[DFT (r2SCAN)] strontium tantalum oxynitride (Cc): elastic stiffness constant C46 = 43.2 GPa